First-principles data

Hf3O8W (Amm2) | GGA-PBEsol | formation enthalpy: -3.07 eV/atom
MoReS4 (Cm) | DFT-LDA (remark: doubtful: it includes the strain energy of another functional's geometry) | formation enthalpy: -0.79 eV/atom
CoO3Zn2 (Cmc21), FM | GGA-PBEsol (remark: doubtful: it includes the strain energy of another functional's geometry) | formation enthalpy: -1.15 eV/atom
Pb2TiMnO6 (P4/mmm) | GGA-PBE | formation enthalpy: -1.80 eV/atom
CoIrNiSi6 (I4mm) | r²SCAN (remark: doubtful: it includes the strain energy of another functional's geometry) | formation enthalpy: -0.45 eV/atom
AlGa2LuO6 (R3) | GGA-PBE (remark: doubtful: it includes the strain energy of another functional's geometry) | formation enthalpy: -2.51 eV/atom
Ba3TiSn2O9 (P-3m1) | SevenNet-l3i5 (machine-learned potential) | formation enthalpy: -2.49 eV/atom
GeN2Zn (R3m) | GGA-PBE (remark: doubtful: it includes the strain energy of another functional's geometry) | formation enthalpy: 0.01 eV/atom
InP2Tl (R3m) | GGA-PBEsol | formation enthalpy: 0.01 eV/atom
HfSi4TiW2 (Pmm2) | DFT-LDA | formation enthalpy: -0.31 eV/atom
BiH6In (Fm-3m) | GGA-PBEsol | formation enthalpy: 0.38 eV/atom
AgPd6AuSn4 (P-3m1) | PET-MAD-S 1.6 (machine-learned potential) | formation enthalpy: -0.39 eV/atom
Sr2SnTiO6 (I4/m) | GGA-PBE | formation enthalpy: -2.61 eV/atom
CrFeSeTe (P3m1) | MACE-MPA-0 (machine-learned potential) | formation enthalpy: -0.05 eV/atom
ordered NiGe0.25Si0.75 (P21) | MACE-MPA-0 (machine-learned potential) | formation enthalpy: -0.46 eV/atom
AlN2O8Sc (C2) | GGA-PBE | formation enthalpy: -1.12 eV/atom
ordered Mg0.375Zn0.625O (Pm), ordering with Pm symmetry, 46% of pairs unlike | optB88-vdW | formation enthalpy: -2.21 eV/atom
B2LaS6Sc (R-3) | PET-OMat-S+D3(BJ) (machine-learned potential) | formation enthalpy: -1.25 eV/atom
ordered Hf0.5Ti0.5N (C2/m) | DFT-LDA (remark: doubtful: it includes the strain energy of another functional's geometry) | formation enthalpy: -2.11 eV/atom
OPb (Fm-3m) | GGA-PBEsol | formation enthalpy: -1.05 eV/atom; vs experimental value: OPb (phase not stated): formation enthalpy -217.86 kJ/mol (298 K)
Zr4Cr3N7 (C2/m) | DFT-LDA (remark: doubtful: it includes the strain energy of another functional's geometry) | formation enthalpy: -1.58 eV/atom
MoN2Ta (Imm2) | GGA-PBEsol | formation enthalpy: -0.97 eV/atom
Ag2Li (P2/m) | SevenNet-l3i5 (machine-learned potential) | formation enthalpy: -0.16 eV/atom
CsKAgInCl6 (P4/nmm) | GGA-PBE (remark: doubtful: it includes the strain energy of another functional's geometry) | formation enthalpy: -1.47 eV/atom
KORb (P4/nmm) | SevenNet-l3i5+D3(BJ) (machine-learned potential) | formation enthalpy: -1.03 eV/atom
BaO6PbZr2 (Pmm2) | r2SCAN+rVV10 | formation enthalpy: -3.21 eV/atom
CdGeO6Zn4 (Cm) | r²SCAN (remark: doubtful: it includes the strain energy of another functional's geometry) | formation enthalpy: -1.37 eV/atom
Al2TaTi (Cmmm) | MS2 | formation enthalpy: -0.33 eV/atom
KNaO (F-43m) | WC | formation enthalpy: -1.19 eV/atom
As3Fe4Li4P (Amm2) | GGA-PBEsol | formation enthalpy: -0.54 eV/atom
Au2Ga2SSe3 (P3m1) | optB88-vdW (remark: doubtful: it includes the strain energy of another functional's geometry) | formation enthalpy: -0.13 eV/atom
orthorhombic CdO3Sn | GGA-PBEsol | formation enthalpy: -1.49 eV/atom